{"formula": "GaCu2BSe4", "sg": "I-4", "xc": "r²SCAN", "hole mass (harmonic mean over directions) [m_e]": 0.423}
{"formula": "Bi3Pd4Zr3As", "sg": "I222", "xc": "r²SCAN", "hole mass (harmonic mean over directions) [m_e]": 0.396, "highest zone-centre vibration of the computed cell [cm⁻¹]": 211.4, "energy of mixing from Zr3Pd4As4 and Zr3Pd4Bi4 in the I-42m structure [meV/atom]": 29.33}
{"formula": "CuAgK2Te2", "sg": "P-6m2", "xc": "r²SCAN", "hole mass (harmonic mean over directions) [m_e]": 0.192}
{"formula": "MgZrTiO5", "sg": "Cmc21", "xc": "r²SCAN", "remark": "doubtful", "hole mass (harmonic mean over directions) [m_e]": 1.194}
{"formula": "Co2NbTaSi2", "sg": "P-4m2", "xc": "r²SCAN", "remark": "doubtful", "hole mass (harmonic mean over directions) [m_e]": 0.604}
{"formula": "TaAlBa2O6", "sg": "Fm-3m", "xc": "HLE17", "remark": "doubtful", "hole mass (harmonic mean over directions) [m_e]": 1.411}
{"formula": "PdKCsH2", "sg": "I4mm", "xc": "LDA", "remark": "doubtful", "hole mass (harmonic mean over directions) [m_e]": 1.837}
{"formula": "ReNa3O4", "sg": "I-42m", "xc": "r²SCAN", "hole mass (harmonic mean over directions) [m_e]": 5.680}
{"formula": "InGa3S6", "sg": "R3", "xc": "r²SCAN+D3(BJ)", "hole mass (harmonic mean over directions) [m_e]": 0.619}
{"formula": "Al2Ga2Te3Se3", "sg": "Cm", "xc": "rVV10", "hole mass (harmonic mean over directions) [m_e]": 0.283}
{"formula": "PbRb2As2", "sg": "Ibam", "xc": "r²SCAN", "hole mass (harmonic mean over directions) [m_e]": 1.299, "highest zone-centre vibration of the computed cell [cm⁻¹]": 192.2}
{"formula": "CdBeGeO4", "sg": "I-4", "xc": "GGA-PBEsol", "hole mass (harmonic mean over directions) [m_e]": 2.132, "shear modulus (Hill average) [GPa]": 45.63, "Young's modulus (Hill average) [GPa]": 119.2, "elastic constant C11 [GPa]": 185.7, "elastic constant C12 [GPa]": 94.99, "elastic constant C13 [GPa]": 79.36}